{"compound": "F-43m AlAs(110) on Pnma SrZrO3(001)", "method": "r²SCAN+rVV10", "ideal work of separation [J/m²]": 1.85, "closest atomic contact across the interface [Å]": 1.78, "dipole-induced potential shift at the interface [eV]": 2.29}
{"compound": "P63/mmc Co(0001) on Fm-3m Co2MnSn(111)", "method": "r²SCAN+rVV10", "ideal work of separation [J/m²]": 4.34, "closest atomic contact across the interface [Å]": 2.26, "contact potential difference Φ(Co) − Φ(Co2MnSn) [eV]": 1.03}
{"compound": "Bi(0001) on WO3(010) (monoclinic tungsten trioxide structure)", "method": "r²SCAN+rVV10", "remark": "this method failed a lab check: a work of adhesion's change between two substrates", "ideal work of separation [J/m²]": 0.40, "adhesion energy W_ad (capped at twice the metal's surface energy) [J/m²]": 0.40, "contact angle θ [degrees]": 73}
{"compound": "SrBiO3(010) (P21/c)/ZnRh2O4(110) (Fd-3m) junction", "method": "r²SCAN+rVV10", "ideal work of separation [J/m²]": 2.39, "closest atomic contact across the interface [Å]": 1.94, "dipole-induced potential shift at the interface [eV]": -1.38}
{"compound": "MnGa(101) (P4/mmm)/Ta2AlC(0001) (P63/mmc) junction", "method": "r²SCAN+rVV10", "ideal work of separation [J/m²]": 4.14, "closest atomic contact across the interface [Å]": 2.62, "contact potential difference Φ(MnGa) − Φ(Ta2AlC) [eV]": -0.52}
{"compound": "P63/mmc Na3P(0001) on Pnma SrCO3(100)", "method": "r²SCAN+rVV10", "ideal work of separation [J/m²]": 0.81, "closest atomic contact across the interface [Å]": 2.21, "dipole-induced potential shift at the interface [eV]": -0.86}
{"compound": "GeO2(101) (rutile type)–Ni(001) interface", "method": "r²SCAN+rVV10", "remark": "this method failed a lab check: a work of adhesion's change between two substrates", "ideal work of separation [J/m²]": 2.21, "adhesion energy W_ad (capped at twice the metal's surface energy) [J/m²]": 2.21, "contact angle θ [degrees]": 104}
{"compound": "PrB6(111) (Pm-3m)/TbPO4(110) (I41/amd) junction", "method": "r²SCAN+rVV10", "remark": "this method failed a lab check: work of separation", "ideal work of separation [J/m²]": 1.01}